First-principles data

Ba2CdAs2 (Cmc21) | HSE06 | calculated E_g 1.07 eV
Li2HfO3 (C2/c) | HSE06 | magnetization M 0.00 Bohr magnetons per atom